At the r²SCAN+SOC + Boltzmann transport with a constant mean free path level, cubic Laves phase LaIr<sub>2</sub> (relaxed using the r2SCAN functional) (remark: not checked against measurements) shows a transverse ordinary magnetoresistance Δρ/ρ<sub>0</sub> (three-axis mean, B × mean free path = 100 T·nm) of 2.2 %, a transverse ordinary magnetoresistance Δρ/ρ<sub>0</sub> (three-axis mean, B × mean free path = 1000 T·nm) of 63 %, a longitudinal Lorentz-force magnetoresistance Δρ/ρ<sub>0</sub> (three-axis mean, B × mean free path = 100 T nm) of 0.67 % and a longitudinal Lorentz-force magnetoresistance Δρ/ρ<sub>0</sub> (three-axis mean, B × mean free path = 1000 T nm) of 11 %.
According to LAK + Boltzmann transport with a constant mean free path, SrNiGe2 (space group Cmcm) (r2SCAN structure, axes c < a < b) (remark: not checked against measurements) has a transverse ordinary magnetoresistance Δρ/ρ<sub>0</sub> (three-axis mean, B × mean free path = 100 T·nm) of 1.8 %, a transverse ordinary magnetoresistance Δρ/ρ<sub>0</sub> (three-axis mean, B × mean free path = 1000 T·nm) of 47 %, a longitudinal Lorentz-force magnetoresistance Δρ/ρ<sub>0</sub> (three-axis mean, B × mean free path = 100 T nm) of 0.69 % and a longitudinal Lorentz-force magnetoresistance Δρ/ρ<sub>0</sub> (three-axis mean, B × mean free path = 1000 T nm) of 16 %.
At the LAK + Boltzmann transport with a constant mean free path level, BaPd2As2 (space group P4/mmm) (r2SCAN structure) (remark: not checked against measurements) shows a transverse ordinary magnetoresistance Δρ/ρ<sub>0</sub> (three-axis mean, B × mean free path = 100 T·nm) of 0.70 %, a transverse ordinary magnetoresistance Δρ/ρ<sub>0</sub> (three-axis mean, B × mean free path = 1000 T·nm) of 17 %, a longitudinal Lorentz-force magnetoresistance Δρ/ρ<sub>0</sub> (three-axis mean, B × mean free path = 100 T nm) of 0.15 % and a longitudinal Lorentz-force magnetoresistance Δρ/ρ<sub>0</sub> (three-axis mean, B × mean free path = 1000 T nm) of 3.1 %.
At the HSE06 + Boltzmann transport with a constant mean free path level, Pd<sub>3</sub>P (space group Pnma) (r2SCAN-relaxed structure, c < a < b) (remark: not checked against measurements) shows a transverse ordinary magnetoresistance Δρ/ρ<sub>0</sub> (three-axis mean, B × mean free path = 100 T·nm) of 1.9 %, a transverse ordinary magnetoresistance Δρ/ρ<sub>0</sub> (three-axis mean, B × mean free path = 1000 T·nm) of 47 %, a longitudinal Lorentz-force magnetoresistance Δρ/ρ<sub>0</sub> (three-axis mean, B × mean free path = 100 T nm) of 0.96 % and a longitudinal Lorentz-force magnetoresistance Δρ/ρ<sub>0</sub> (three-axis mean, B × mean free path = 1000 T nm) of 19 %.